First-principles data

At the DFT (LDA) level, Nb2VCuAu (I4mm) shows a density of states N(E) averaged over approximately EF ± 0.4 eV of 0.713 states/eV per atom. At the DFT-PBEsol level, HfNi2Cu (I-4m2) shows a ρλ perpendicular to the c-axis of 12.43 10⁻¹⁶ Ω m², an out-of-plane (c-axis) ρλ product of 25.98 10⁻¹⁶ Ω m², a Hill-averaged Poisson ratio of 0.320, a longitudinal sound speed in the polycrystalline material of 4.963 km/s, a polycrystalline shear wave velocity of 2.553 km/s and an elastic Debye temperature θD of 363.5 K. At the DFT-PBEsol level, In6PAs5 (C222) shows a V/N of 27.7 A^3/atom. At the r2SCAN+D3(BJ) level, LiTeO3F (C2/m) (remark: without LO-TO splitting) shows a top zone-centre optical mode of 893 1/cm. According to N12, KNa4CuO2Se (P4/mmm) (under uniaxial strain of +1.5% in the [001] direction) has a strain energy per atom of 0.835 meV atom⁻¹ and a uniaxial stress σ (positive in tension) of 0.953 GPa. According to DFT-PBEsol, ordered Sr0.5Ca0.5O2 (C2) ((001) in-plane biaxial strain of +1.5%) has a strain energy per atom of 2.385 meV atom⁻¹ and a half-trace of the in-plane stress tensor (compression negative) of 2.064 GPa. At the TM level, MnPd2Pb (Fm-3m) shows a V/N of 16.8 A^3/atom. According to hybrid DFT (HSE06), Ni2AlGe (P4/mmm) has a density of states N(E) averaged over approximately EF ± 0.4 eV of 0.215 states/eV per atom and an ω_max(Γ) of the simulation cell of 319.2 1/cm. According to hybrid DFT (HSE06), TiRhCuGa (F-43m) has a V/N of 13.8 A^3/atom. According to DFT (r2SCAN), NaCu2AsTe4 (I-42m) has an electron effective mass of 0.08 m_0. At the PET-OMAD-S+D3(BJ) (machine-learned potential) level, Li2Al2SSe3 (C2) (remark: without LO-TO splitting) shows a top zone-centre optical mode of 419 1/cm. According to SOGGA, TaTiMo10 (P-1) (remark: doubtful: it includes the strain energy of another functional's geometry) has an energy relative to the composition-weighted average of TiMo5 and TaMo5 in their C2/m forms of -2.098 meV atom⁻¹. At the MACE-MPA-0 (machine-learned potential) level, Mo2IrRh (P4/mmm) (+0.8% biaxial strain in the (001) plane) shows a strain energy per atom of 3.218 meV atom⁻¹ and a half-trace of the in-plane stress tensor (compression negative) of 4.333 GPa. At the TASK level, ordered BeS0.5Se0.5 (I-42d) shows a calculated bandgap energy of 4.05 eV. At the DFT (r2SCAN) level, PdNiSn (P42/mmc) (using the CuNiSn cell parameters) shows a magnetization M of 0.00 μ_B/atom. At the SCC-DFTB (tight binding) level, hcp metallic silver (+1.5% shear, axes [11-20] and [0001]) shows a density of states N(E) averaged over approximately EF ± 0.2 eV of 0.344 states/eV per atom, a Fermi velocity averaged over the Fermi surface of 11.42 10⁵ m/s, a strain energy per atom of 0.024 meV atom⁻¹ and a shear stress of 0.122 GPa. According to DFT (LDA), K2ScInO4 (P2/m) has an electron effective mass of 0.37 m_0. According to hybrid DFT (HSE06), Pd2In3 (P-3m1) (-2% uniaxial strain along [11-20]) (remark: doubtful: differences from other cells or methods may come from unequal k-meshes, smearings or other settings; without LO-TO splitting) has a top zone-centre optical mode of 184 1/cm. At the DFT-PBEsol level, Al5P2AsSb2 (R3m) ((0001) in-plane biaxial strain of -1%) shows a strain energy per atom of 2.199 meV atom⁻¹ and a half-trace of the in-plane stress tensor (compression negative) of -1.475 GPa. According to DFT-PBEsol, In5Sn (Cmmm) has a minimum optical phonon frequency ω_min at the Γ point (imaginary modes negative) of 21.40 1/cm, an electron-phonon coupling parameter of 1.177 and an electronic MFP λe (T = 300 K) of 6.071 nm. According to HISS, HfPdAl2 (P4/mmm) has a density of states N(E) averaged over approximately EF ± 0.2 eV of 0.309 states/eV per atom and a Fermi velocity averaged over the Fermi surface of 8.061 10⁵ m/s. According to DFT-PBEsol, K2VI3F (Immm) has a V/N of 30.5 A^3/atom. At the hybrid DFT (HSE06) level, LaTi3 (P-6m2) (remark: doubtful) shows a Fermi velocity averaged over the Fermi surface of 3.446 10⁵ m/s. At the vdW-DF2 level, Ti3RuCN3 (P4mm) shows a ΔEf of -0.97 eV per atom.